KAlSe2 [No. 122] by HSE06 → computed band-gap energy 3.71 eV
VPbO2 [No. 166], uniaxial strain ∥ [11-20]: -1% by optB88-vdW → computed band-gap energy 0.00 eV
Cd3Zn2Sn [No. 123] by HSE06 → computed band-gap energy 0.00 eV
NiCuIn4 [No. 123], P = 3 GPa by HSE06 → computed band-gap energy 0.00 eV
TaNbNi [No. 129] by HISS → computed band-gap energy 0.00 eV
Fr2TlInI3Br [No. 6] by HSE06 → computed band-gap energy 2.94 eV
magnesium zirconate (MgZrO3) [No. 161] by HSE06 → computed band-gap energy 6.51 eV
NbAu [P21/m] by HSE06 → computed band-gap energy 0.00 eV
Nb4N5 [No. 87] by TASK → computed band-gap energy 0.00 eV
CdInPSe [No. 160], -4.5% strain along [0001], no Poisson relaxation by HSE06 → computed band-gap energy 1.36 eV
zinc germanate (Zn2GeO4) [No. 74], with the lattice vectors of Zn2ZrO4 by PBEsol → computed band-gap energy 0.79 eV [measured: unstrained Zn2GeO4 (R-3): band gap 4.68 eV]
B4AsP3 [No. 186] by LDA → computed band-gap energy 0.97 eV
BaZn2GaSi [No. 107] by r²SCAN → computed band-gap energy 0.00 eV
AsSe5F [No. 1] by r2SCAN+D3(BJ) → computed band-gap energy 1.19 eV
Co4AlSi3 [Im-3m] by r2SCAN+rVV10 → computed band-gap energy 0.00 eV
In4AlAs2Sb3 [No. 44] by HSE06 → computed band-gap energy 0.42 eV